crystal	symmetry	system	theory	remark	result
(1 1̄ 2) triclinic K11 O16 P4 Rb3 Se3 surface	#1	-	r²SCAN	perhaps lowered by a distortion	surface energy γ 0.29 J m-2
triclinic Ge2 S6 Te1	#1	-	r²SCAN+rVV10	-	formation enthalpy -0.19 eV atom⁻¹
orthorhombic Ba2 Fe3 O7	#36	-	r²SCAN	-	formation enthalpy -2.06 eV atom⁻¹
PtTi2O6	P21/c	-	r²SCAN	-	density ρ 6.78 g/cm^3; ΔE vs. competing phases 12 meV per atom; E_coh 5.98 eV atom⁻¹
tetragonal Ge1 Ni1 O4 Zn1	#91	-	r²SCAN+U	-	net spin moment 0.00 Bohr magnetons per atom
triclinic Au1 N1 Ni1 O5	#2	-	r²SCAN+rVV10	the magnetic order is undecided	maximum local magnetic moment 0.88 Bohr magnetons; Js 0.06 T; magnitude of the spin polarisation P at the Fermi energy 100 %; energy by which FM order is favored over the best competing order 0.0 meV per magnetic atom
rhombohedral La3 Mo1 O6	#148	-	r²SCAN+U	the magnetic order is undecided	maximum local magnetic moment 1.86 Bohr magnetons; Js 0.00 T; energy by which FM order is favored over the best competing order -1 meV per magnetic atom
tetragonal La1 Ni5 O20 Sr9	#79	-	r²SCAN+U	-	G 69 GPa; Young's modulus 173 GPa
monoclinic chlorothiodithiazyl chloride	#4	without spin polarization	r²SCAN+rVV10	-	formation enthalpy 0.13 eV atom⁻¹
orthorhombic Cu2 O3 Zn2	#38	without spin polarization	r²SCAN+U	-	density ρ 5.85 g/cm^3
monoclinic Ba1 O2 Pb1	#15	-	r²SCANh	the crystal is unstable	reaction energy for loss of solid PbO 0.12 eV per formula unit of PbO
triclinic Cr2 Fe2 O9	#2	-	r²SCAN+U+rVV10	-	formation enthalpy -1.56 eV atom⁻¹